Simulation summary

| formula | symmetry | theory | electrons per atom (filled shells, Y 4d) | band centre from the Fermi level (filled shells, Y 4d) [eV] | electrons per atom (filled shells, Al 3p) | band centre from the Fermi level (filled shells, Al 3p) [eV] | electrons per atom (filled shells, Si 3p) | band centre from the Fermi level (filled shells, Si 3p) [eV] |
|---|---|---|---|---|---|---|---|---|
| Y2Al3Si4 | Cmce | DFT (r2SCAN) | 2.2 | -3.34 | 2.0 | -5.27 | 2.9 | -3.57 |